First-principles data

Q: What does LDA give for neutral Sn on the Ge site (SnGe) in Si3GeSn2 in P3m1, No. 156 (24 atoms per supercell)?
A: The density of states within about 0.4 eV of the Fermi level is 0.098 states/eV per atom.

Task: estimate the rev-vdW-DF2 result for the neutral Zr vacancy (VZr) (site 1 of 4) in HfZr4C2N3 in Cm, No. 8 (30 atoms per supercell).
Answer: density of states within about 0.4 eV of the Fermi level 0.215 states/eV per atom

Q: What does LDA (VWN) give for As substituting for S (next to 3 V) in WVS4 in P-6m2 (25% As)?
A: The density of states within about 0.4 eV of the Fermi level is 0.445 states/eV per atom, the spin polarisation near the Fermi level is 7.89 %, the net spin moment of the cell is 0.237 μB and the largest spin moment on one atom is 0.203 μB.

Q: What does LAK give for W on the Nb site (WNb) (site 1 of 2) in NbSiC2 in P3m1, No. 156 (1 out of 8)?
A: The density of states within about 0.4 eV of the Fermi level is 0.288 states/eV per atom.

Task: estimate the MS2 result for Ti5NiBSi2 in Amm2, No. 38.
Answer: density of states within about 0.4 eV of the Fermi level 0.861 states/eV per atom

Q: What does LDA give for Ag5InSnSb in Pmm2, No. 25?
A: The density of states within about 0.4 eV of the Fermi level is 0.293 states/eV per atom.

Task: estimate the r²SCAN result for neutral Hf on the Mo site (HfMo) in Ti2HfMoC4 in P2/m, No. 10 (32 atoms per supercell).
Answer: density of states within about 0.4 eV of the Fermi level 0.300 states/eV per atom

Q: What does LDA give for a Cr substitutional (CrMo) in molybdenum (1 out of 32)?
A: The density of states within about 0.4 eV of the Fermi level is 0.675 states/eV per atom.

Task: estimate the r2SCAN+SOC result for NbMoN2 in P-6m2, No. 187.
Answer: density of states within about 0.4 eV of the Fermi level 0.409 states/eV per atom

Task: estimate the r²SCAN result for VTiCN in R3m, No. 160.
Answer: density of states within about 0.4 eV of the Fermi level 0.424 states/eV per atom

Q: What does r²SCAN give for Nb on the Ta site (NbTa) in Ta2O2F3 in C2/c, No. 15 (1 out of 8) (remark: doubtful)?
A: The density of states within about 0.4 eV of the Fermi level is 0.354 states/eV per atom.

Q: What does r²SCAN give for GeSi2C2Sn in I-4m2, No. 119?
A: The density of states within about 0.4 eV of the Fermi level is 0.087 states/eV per atom.

Q: What does GGA-PBE give for Bi on the Sn site (BiSn) in CdSnS3 in R32, No. 155 (1 out of 6) (remark: doubtful)?
A: The density of states within about 0.4 eV of the Fermi level is 0.171 states/eV per atom.

Task: estimate the GGA-PBE result for Hf on the Nb site (HfNb) in niobium disilicide in P3112, No. 151 (1 out of 9).
Answer: density of states within about 0.4 eV of the Fermi level 0.302 states/eV per atom

Task: estimate the GGA-PBEsol result for Ga on the Ir site (GaIr) in TiIrO4 in Cmmm, No. 65 (1 out of 4).
Answer: density of states within about 0.4 eV of the Fermi level 0.354 states/eV per atom

Task: estimate the r²SCAN result for Bi substituting for Ge in simple cubic Ge in Pm-3m (1 in 32).
Answer: density of states within about 0.4 eV of the Fermi level 0.449 states/eV per atom

Task: estimate the LDA result for Ge3C in P-3m1, No. 164.
Answer: density of states within about 0.4 eV of the Fermi level 0.149 states/eV per atom

Q: What does LDA give for an In substitutional (InSi) in β-tin silicon (doped with 6.25% indium) (remark: doubtful)?
A: The density of states within about 0.4 eV of the Fermi level is 0.324 states/eV per atom.

Q: What does LDA+SOC give for V2W2S7Se in Pm, No. 6 (remark: doubtful)?
A: The density of states within about 0.4 eV of the Fermi level is 0.466 states/eV per atom.

Q: What does GGA-PBEsol give for Hf3ZrC4 in Cmmm?
A: The density of states within about 0.4 eV of the Fermi level is 0.150 states/eV per atom.

Q: What does GGA-PBEsol give for Si6CGe5 in P3m1, No. 156?
A: The density of states within about 0.4 eV of the Fermi level is 0.088 states/eV per atom.

Q: What does LAK give for Sr3CdIn2Al6Sb3 in P31m?
A: The density of states within about 0.4 eV of the Fermi level is 0.243 states/eV per atom.

Q: What does GGA-PBEsol give for Nb2CIn MAX phase?
A: The density of states within about 0.4 eV of the Fermi level is 0.436 states/eV per atom.

Q: What does GGA-PBEsol give for a neutral Ga vacancy in LiAg2Ga in Fm-3m (32-atom cell)?
A: The density of states within about 0.4 eV of the Fermi level is 0.275 states/eV per atom.

Q: What does rSCAN give for MoAlB MAB phase?
A: The density of states within about 0.4 eV of the Fermi level is 0.213 states/eV per atom.

Q: What does TPSS give for Pd4Ni2SnGe2 in Pm, No. 6?
A: The density of states within about 0.4 eV of the Fermi level is 0.301 states/eV per atom.

Q: What does GGA-PBE give for In substituting for Si (site 3 of 3) in Pt4GeSi3 in Pm (8.33% In)?
A: The density of states within about 0.4 eV of the Fermi level is 0.256 states/eV per atom.

Task: estimate the GGA-PBE result for Co5Pd2 in C2/m.
Answer: density of states within about 0.4 eV of the Fermi level 1.083 states/eV per atom, spin polarisation near the Fermi level -67.19 % and largest spin moment on one atom 1.855 μB

Task: estimate the LDA result for NiCuAl2 in P4/mmm, No. 123.
Answer: density of states within about 0.4 eV of the Fermi level 0.233 states/eV per atom

Task: estimate the rev-vdW-DF2 result for neutral Hf on the Zr site (HfZr) in HfZrSe3Te in P3m1, No. 156 (24 atoms per supercell).
Answer: density of states within about 0.4 eV of the Fermi level 0.204 states/eV per atom

Q: What does GGA-PBE give for N on the C site (NC) in Ti4InAlC2 in P-6m2, No. 187 (1 out of 8)?
A: The density of states within about 0.4 eV of the Fermi level is 0.369 states/eV per atom.

Task: estimate the r2SCAN+D3(BJ) result for Ge on the As site (GeAs) (site 2 of 3) in InAl5As6 in P-3m1, No. 164 (1 out of 18).
Answer: density of states within about 0.4 eV of the Fermi level 0.236 states/eV per atom